{"formula": "interstitial H near the interface of nitrided SiO2 on Si0.75Ge0.25(110) strained to Si", "case": "5.1 Å into the amorphous SiO2 from interface 2, bonded to 1 O at charge +1, bonded to 1 Si at charge -1, Fermi level at the VBM of Si0.75Ge0.25, against H2 molecules", "xc": "HISS", "remark": "one site in one model; its depth differs with its charge; not checked against measurements", "defect formation energy in charge state +1 [eV]": 0.68, "defect formation energy in charge state -1 [eV]": 2.12}
{"formula": "SiO2/4H-SiC(1-100) interface", "case": "C atom (bonded to 1 C at 1.66 Å and 3 Si at 1.88 to 1.94 Å; bonded to the added C; 1.3 Å into the 4H-SiC from the interface) at C on Si's site (charge 0; 2.0 Å into the 4H-SiC from the interface) in a stack", "xc": "HSE06 ΔSCF", "remark": "atoms' shifts narrowly missed their lab check; one small model of the interface", "C 1s XPS peak shift toward higher binding energy relative to the mean line inside defect-free 4H-SiC [eV]": 0.73}
{"formula": "O/Ir(100) with 6.8 O atoms nm⁻² adsorbed on the originally clean surface", "case": "removal of one surface atom as Ir(g), 1.18 nm² cell", "xc": "RPBE//r2SCAN+rVV10", "remark": "not checked against measurements; an upper bound", "ΔE_removal at the most favorable site found, with any ligands drawn from the surface [eV]": 7.05}
{"formula": "monoclinic ZrO2", "case": "Ru-on-Zr substitution, charge -1, spin 1/2, about C1 symmetry, nucleus: Ru with 6 O at 1.99 to 2.23 Å, part of the defect and with the most spin", "xc": "PBEsol on HSE06 geometries", "site spin magnetisation (Voronoi-cell integration) [electrons]": 0.807}
{"formula": "zinc-blende InP", "sg": "No. 216", "case": "defect pair of a Mg-on-In substitution and a missing P atom, charge +1, spin 1/2, about C3v symmetry, nucleus: P with 4 In at 2.55 to 2.56 Å, 6.31 Å from the atom with the most spin, mean of 6 alike", "xc": "DD-PBE0 on HSE06 geometries", "remark": "this charge is never the stable one; the isotropic part lacks core polarization", "isotropic ³¹P hyperfine coupling constant [MHz]": 14.3, "dipolar ³¹P hyperfine coupling T (A∥ = A_iso + 2T) [MHz]": 1.34}
{"formula": "monoclinic HfO2", "case": "defect pair of a Lu-on-Hf substitution and a S-on-O substitution, in its lowest form at each charge", "xc": "hybrid DFT (HSE06)", "remark": "not checked against measurements", "lowest principal value of the elastic dipole tensor for q = +1, EF = E_VBM (positive = expansive) [eV]": 12.6, "median eigenvalue of Pij for q = +1 and EF = Ev (positive = lattice expansion) [eV]": 17.7, "largest elastic dipole eigenvalue at charge +1, Fermi energy at the valence-band maximum (positive if the lattice expands) [eV]": 24.7}
{"formula": "MgO", "sg": "Fm-3m", "case": "N on O's site next to Na on Mg's site, charge +3, spin 1/2, about C1 symmetry, nucleus: O with 5 Mg at 2.02 to 2.14 Å and 1 Na at 2.27 Å, 2.47 Å from the atom with the most spin", "xc": "hybrid DFT (HSE06)", "oxygen-17 hyperfine interaction tensor eigenvalue closest to zero [MHz]": -1.88, "¹⁷O principal hyperfine coupling constant (middle by magnitude) [MHz]": -2.14, "principal component of A(¹⁷O) with the largest absolute value [MHz]": -36.9, "A_iso^core(¹⁷O) [MHz]": 9.41}
{"formula": "α-quartz SiO2", "case": "defect pair of an Al-on-Si substitution and F in an interstitial position, in its lowest form at each charge", "xc": "HSEsol", "remark": "the pair may not be bound; not checked against measurements", "relaxation volume of the defect with charge -2, electron chemical potential at the VBM [Å^3]": 40.2, "ΔV_rel (q = -2, EF = EC) [Å^3]": 6.9, "formation energy shift per percent of tensile biaxial (001) strain, q = -2, at EF = EV [meV/%]": -147, "dE_f/dε for uniaxial stress ∥ [100] (ε > 0 in tension, q = -2, EF = E_VBM, min. over orientations) [meV/%]": -94, "strain coefficient of the formation energy (tension positive) for uniaxial loading along [100] with free lateral relaxation, most positive over orientations, charge -2, Fermi level at EV [meV/%]": -44}